Simulation summary

InMe3 adsorbed on α-cristobalite SiO2(101) with 4.9 OCH3 per nm², coverage 0.61 per nm², reacted: split into InC2H6 (on O) and C2H6 (with CH3 from the surface, unbound), 1 In-C bond opened; RPBE-D3//r2SCAN+rVV10 (remark: not checked against measurements; other products may be lower); reactive adsorption energy from the gas (negative if exothermic) -2.14 eV
aqueous conversion of [Ce(C6H5O3)(H2O)6]²⁺ (dodecahedral, doublet, ligand bound by 1 carbonyl O and 1 phenolic O) to [Ce(C6H5O3)(H2O)7]²⁺ (capped square antiprismatic, doublet, ligand bound by 1 carbonyl O and 1 phenolic O), balanced by liquid water; ligand, in any protonation state: maltolate; PBE0-D3(BJ)/SMD//B3LYP-D4 with no outer waters (remark: not checked against measurements); standard Gibbs energy change at 25 °C 8.2 kJ/mol
aqueous wet-etch step in which two HF together break the Si-O bond of the SiO2 model Si(OSiH3)3-OSiH3, 3 further explicit waters, etchant at 1 mol/L, its parts already together, associative path; ωB97M-V/SMD//B3LYP-D4 (remark: this method missed its lab check); Gibbs energy of the product complex relative to the separated reactants (25 °C) 31.5 kJ/mol
Ga2O3 (amorphous), Ga atom (bonded to 4 O; 3.32 Å from the defect) at an O vacancy (charge +2; the missing O was bonded to 3 Ga; nearest metals Ga at 1.7 Å, Ga at 2.0 Å, Ga at 2.8 Å, Ga at 3.3 Å and Ga at 3.3 Å); r²SCAN (remark: such values missed their lab check; a learned potential made the glass; includes a lasting rearrangement of the glass); quadrupole coupling C_Q of ⁷¹Ga 11.5 MHz; field-gradient asymmetry η 0.72
amorphous indium-zinc oxide (1:1 In:Zn), O atom (bonded to 1 In and 3 Zn at 1.91 to 2.17 Å), defect-free, quenched sample 5; r2SCAN with semicore states (remark: such values missed their lab check; a learned potential made the glass); quadrupole coupling C_Q of ¹⁷O 1.80 MHz
MoP (space group P-6m2), N trapped at a vacancy of P, N next to 6 Mo, including the vacancy's formation, N taken from N2 gas, removed P referred to the pure element; PBEsol on rescaled r2SCAN geometries (remark: not checked against measurements); solution energy (without zero-point energy) 2.06 eV; solution energy (with zero-point energy from r2SCAN) 2.04 eV
baddeleyite (ZrO2), Ta–O complex (Ta_{Zr}–O_{i}), charge 0, spin 1/2, about C1 symmetry, nucleus: O with 3 Zr at 2.06 to 2.12 Å, 4.4 Å from the atom with the most spin; HSE06 (remark: this charge is never the stable one); net p spin on the atom (in its PAW sphere) 0.014 electrons
interstitial O near the interface of Al2O3 on cation-terminated In0.5Ga0.5As(001), 0.7 Å into the In0.5Ga0.5As from interface 2, the lower cation-terminated (001) face of In0.5Ga0.5As against Al2O3, bonded to 1 As + 1 In at charge +2, bonded to 1 Al + 1 Ga + 1 In at charge -2; HSE06 (remark: one site in one model; the defect moves or rebonds away from this site; a charge may be bound only by the small cell; its depth differs with its charge); net spin moment (charge state -2) 0.00 μB; length of the O atom's shortest bond, to Al (charge state -2) 1.763 Å; intrinsic atomic orbital (IAO) charge of the O atom (charge state -2) -0.84 e
the reaction SiCl4* → SiCl3* + Cl* on Ru/Si-terminated CsCl-type RuSi(110) precovered with 16.5 Ru per nm², 0.97 nm² cell; RPBE//rev-vdW-DF2 (remark: the program warned about an electronic state; the saddle is mainly another motion than the bond's breaking; it binds differently on the clean surface; DFT didn't follow the whole path; the clean surface's value is doubtful; further bonds break past the saddle); energy of the transition state less that on the clean surface, both relative to the gas -0.94 eV
CH3CH2CH2CH2* dissociation to CH3CH2CH2CH* + H* on the RuAl(110) surface exposing both Al and Ru; optB88-vdW//rev-vdW-DF2 (remark: the same calculation in rev-vdW-DF2 missed its lab check); activation barrier from the adsorbed reactant 0.26 eV
gaseous SbCl2(NEt2), name: dichloro(diethylamido)antimony; r2SCAN-D4//ωB97X-D3(BJ) (remark: not checked against measurements; the ion is at best metastable); adiabatic ionization energy 7.70 eV
amorphous phase of In-Ga-Zn-O with 1:4:1 cation stoichiometry, O atom (bonded to 3 Ga; 2.82 Å from the defect) at an O vacancy with one H 2.6 Å away (charge -1; as H on metal; the missing O was bonded to 1 In and 2 Ga; the metals nearest to the vacant site are Ga at 1.4 Å, In at 1.9 Å, Ga at 2.1 Å, Zn at 3.1 Å and Ga at 3.4 Å); r²SCAN (remark: such values missed their lab check; a learned potential made the glass; metals trap two of the electrons, and in HSE06 such forms are almost never as stable as charge +1); quadrupole coupling C_Q of ¹⁷O 4.77 MHz; field-gradient asymmetry η 0.77